First-principles data

Crystal	Symmetry	Theory	Result
Li5AmO5	#12	r2SCAN shifted to the HSE06 gap	long-wavelength refractive index 1.90; ε∞ 3.62; optical constant n at 589 nm 1.95; birefringence Δn at long wavelengths 0.049; birefringence (λ = 589 nm) 0.054; Abbe number Vd 24
Sc2Sn3Bi	#141	r²SCAN	DOS(EF) (with SOC) 0.37 per eV per atom
LiGaBr4	#14	r2SCAN+rVV10	bulk modulus 14 GPa
Sc5As3	#62	r²SCAN	plasma frequency ωp 1.33 eV; √⟨v_F²⟩ 1.42 ×10⁵ m/s; product of resistivity and mean free path 42.5 ×10⁻¹⁶ Ω m²; smallest principal plasma frequency 1.16 eV; max. plasma freq. 1.48 eV; product of resistivity and electron mean free path along the most favourable axis 36.2 ×10⁻¹⁶ Ω m²
HgReO4Cl	#12	HSE06	computed minimum direct band gap 4.40 eV; computed electronic band gap Eg with SOC included 4.22 eV; computed direct band gap with SOC 4.35 eV
Pd3AgSb8	#148	r²SCAN	mean imaginary part of the interband dielectric function from 800 to 2500 nm 43
BaCaCuTe3	Cmcm	r2SCAN+rVV10	V/N 31 Å³/atom
NiGa2VO6	#15	r2SCAN+U	B/G ratio 2.40; P-wave velocity VP 7.15 km s⁻¹; transverse wave speed cT 3.70 km s⁻¹; average acoustic velocity 4.14 km s⁻¹; θ_Debye 560 K; minimum lattice thermal conductivity 1.7 W m-1 K-1
AgGe2O2(AsO4)	#15	r²SCAN	shear modulus 27.9 GPa; modulus of elasticity in tension 73.3 GPa; Poisson's ratio 0.31; mass density 5.27 g/cm3; bulk modulus B 59.0 GPa; universal elastic anisotropy index 1.5
SrYB12	#225	r²SCAN	interband part of Im ε(ω) at a photon energy of 3 eV 4.1; interband part of Im ε(ω) at a photon energy of 5 eV 8.4
WMoSeS3	#156	r2SCAN+rVV10 shifted to the HSE06 gap	refractive index at 589 nm (E ⊥ c) 4.75; real part of the refractive index for E ∥ c at 589 nm 3.20
AcZnTaO5	#15	r²SCAN	energy spacing of the two uppermost valence bands 0.12 eV
Rh3BiTe	#26	r²SCAN	bismuth electric field gradient (Vzz) 52.4 ×10²¹ V/m²; quadrupole asymmetry parameter for bismuth 0.19; magnitude of e²qQ/h at the Bi site 535 MHz; highest pure quadrupole resonance frequency of bismuth 88.9 MHz; tellurium electric field gradient (Vzz) -11.7 ×10²¹ V/m²; quadrupole asymmetry parameter for tellurium 0.43
laurionite-type Ba(OH)Cl	-	r²SCAN	average Bader volume of Ba 24.6 Å3; average Bader volume of O 16.3 Å3; average Bader volume of H 2.4 Å3; average Bader volume of Cl 29.3 Å3
ScMnFeSi2	#119	r²SCAN	plasma frequency ωp 3.56 eV; √⟨v_F²⟩ 4.14 ×10⁵ m/s; product of resistivity and mean free path 18.1 ×10⁻¹⁶ Ω m²; smallest principal plasma frequency 3.05 eV; max. plasma freq. 4.41 eV; product of resistivity and electron mean free path along the most favourable axis 13.9 ×10⁻¹⁶ Ω m²
La2ScAu4Al3	#115	r²SCAN	real part of the dielectric constant at a wavelength of 633 nm -4.7; imaginary part of the dielectric function at 633 nm 17